{"compound": "the gas-phase dissociative electron attachment e⁻ + dmap → (CH3)2NCH2CHCH3 + O⁻", "system": "parent molecule: 1-dimethylamino-2-propoxyl radical", "method": "ωB97M-V//ωB97X-D3(BJ)", "remark": "not checked against measurements", "reaction threshold energy from thermochemistry at 0 K [eV]": 2.60}